* Cu4TiS4 (space group I-42m): HSE06 calculated band gap 2.38 eV